With r²SCAN, we obtain for TiB on a β-Ga$_{2}$O$_{3}$(100) substrate an interface energy of -0.93 J m⁻².